Q: What does DFT (r2SCAN) give for Br at a vacancy trap on the N sublattice of Ti2N (P4_2/mnm) (remark: not checked against measurements)?
A: The log10 of the vacancy concentration per host atom required to trap 50% of the Br at 100 °C is -24.5, the log10 of the vacancy concentration per host atom required to trap 50% of the Br at 400 °C is -13.3 and the log10 of the vacancy concentration per host atom required to trap 50% of the Br at 800 °C is -8.1.